Computed values

## Ti substituting for Ta in amorphous Ni50Ta50, mean over sites
RPBE on r2SCAN geometries results
remark: not checked against measurements; a learned potential made the glass; only 2 sites gave a value
substitution energy (against bulk Ti and bulk Ta): -0.34 eV